- YGaAl4N6 (Cm), +1% biaxial strain in the (001) plane, other dimensions held: PBE calculated band gap 2.65 eV
- ordered Sn0.5Si0.5O2 (Cmmm, No. 65), uniaxial [100] strain of +1%: PBE+D3 calculated band gap 1.37 eV